First-principles data

With r2SCAN+rVV10, we obtain for (NH4)2PO3F (Pna21) a calculated density of 1.69 g/cc. Calculations on Zn4FeSe5 (Cm, monoclinic) with DFT (r2SCAN) yield a calculated density of 5.19 g/cc. Calculations on Ag2Zn3Al4 (P3m1, trigonal) with DFT (r2SCAN) yield a calculated density of 6.00 g/cc. Calculations on C4H8CaO10P2 (P2/c, monoclinic) with r2SCAN+rVV10 yield a calculated density of 2.15 g/cc. Calculations on La3Al2TiO9 (C2/m) with r2SCAN+U yield a calculated density of 6.44 g/cc. Calculations on Sr2FeReO6 (strontium iron rhenium oxide) (C2/m, monoclinic) with r2SCAN+U yield a calculated density of 6.85 g/cc. With r2SCAN+rVV10, we obtain for AlAsS3 (C2/m, monoclinic) (remark: elastically unstable) a calculated density of 3.03 g/cc. With r2SCAN+rVV10, we obtain for Ce2Sb (I4/mmm) a calculated density of 7.34 g/cc. Calculations on C2H8BiGeNS4 (P21, monoclinic) with r2SCAN+rVV10 yield a calculated density of 3.25 g/cc. With DFT (r2SCAN), we obtain for La3Fe2N6 (I4/mmm, tetragonal) a calculated density of 6.87 g/cc. With DFT (r2SCAN), we obtain for AgAu2F8 (C2) a calculated density of 6.61 g/cc. With DFT (r2SCAN), we obtain for Ba4YBi3O12 (Im-3m, cubic) a calculated density of 7.40 g/cc.